DFT results

cubic Ti$_2$WNi in Fm-3m, no. 225; PET-OMat-S (machine-learned potential); E$_f$ -0.16 eV/atom
hexagonal CaYPd$_4$Ga$_2$ in P-6m2, no. 187; r2SCAN; E$_f$ -0.84 eV/atom
cubic trisodium arsenide in Pm-3m, no. 221; PET-OMAD-S (machine-learned potential); E$_f$ -0.23 eV/atom; vs observed: Na3As (P63/mmc): formation enthalpy -217.7 kJ/mol
rhombohedral rubidium hexafluoroiridate(V) in R-3m, no. 166; WC; E$_f$ -1.94 eV/atom
Cd3S2Te in Imm2; LDA (remark: doubtful: it includes the strain energy of another functional's geometry); E$_f$ -0.54 eV/atom
orthorhombic Sr$_2$SnO$_3$Se in Ama2, no. 40; PBEsol; E$_f$ -2.06 eV/atom
BaScSiF in P4/nmm; BLYP (remark: doubtful: it includes the strain energy of another functional's geometry); E$_f$ -1.85 eV/atom
orthorhombic Mo$_2$CuRuNi$_2$Ga$_2$ in C222, no. 21; r2SCAN; E$_f$ -0.04 eV/atom